{"formula": "AgYMg2", "sg": "F-43m, No. 216", "case": "(110) facet, t_film = 12.4 Å", "xc": "hybrid DFT (HSE06)", "E_vac − EF [eV]": 3.4}
{"formula": "ReMoS3Se", "sg": "Cm, No. 8", "case": "sheet, 3 monolayers", "xc": "rVV10", "remark": "doubtful", "E_vac − EF [eV]": 4.4}
{"formula": "BiIn", "case": "(010) film, thickness t ≈ 8 Å (ordered-cell indices), Tl substitution at the outermost In sites", "xc": "DFT (r2SCAN)", "remark": "doubtful", "E_vac − EF [eV]": 4.2}
{"formula": "L12 In3Yb", "case": "(111) facet, t_film = 13.2 Å", "xc": "hybrid DFT (HSE06)", "E_vac − EF [eV]": 3.8}
{"formula": "Sr2Cu2Zn", "sg": "Immm", "case": "(100) surface, 6.3 Å film", "xc": "hybrid DFT (HSE06)", "E_vac − EF [eV]": 2.6}
{"formula": "Pt2IrNb3", "sg": "P4/mmm, No. 123", "case": "(101) facet, t_film = 10.9 Å", "xc": "hybrid DFT (HSE06)", "E_vac − EF [eV]": 4.5}
{"formula": "SnLa3Sb2", "sg": "Immm, No. 71", "case": "(010) facet, t_film = 9.7 Å", "xc": "r2SCAN+SOC", "E_vac − EF [eV]": 4.0}
{"formula": "MgMo4Ir5", "sg": "P4/mmm", "case": "(110) surface, 5.9 Å film", "xc": "DFT (PBEsol)", "E_vac − EF [eV]": 4.7}
{"formula": "Al6Cu5Rh", "sg": "Cmmm, No. 65", "case": "(010) facet, t_film = 6.3 Å", "xc": "DFT (PBEsol)", "remark": "doubtful", "E_vac − EF [eV]": 4.7}
{"formula": "Fe3B4", "sg": "Immm, No. 71", "case": "(010) facet, t_film = 5.9 Å", "xc": "GAM", "E_vac − EF [eV]": 5.0}
{"formula": "CuWTi", "case": "(100) film, thickness t ≈ 8 Å (ordered-cell indices), Ni substitution at the outermost Cu sites", "xc": "HSE12s", "E_vac − EF [eV]": 3.8}
{"formula": "NiSi", "sg": "P4/mmm", "case": "(110) surface, 9.2 Å film", "xc": "DFT (PBEsol)", "E_vac − EF [eV]": 4.8, "expt.": "NiSi (Pnma): work function = 4.84 eV (approximate value)"}